Simulation summary

1. magnesium pyrovanadate (Mg2V2O7) [No. 2], -0.5% [010] uniaxial strain: HISS theoretical minimum direct energy gap 5.384 eV, hole eff. mass (directional harmonic avg.) 2.877 m0, strain energy 0.117 meV atom⁻¹, σ_uniaxial (tensile > 0) -0.559 GPa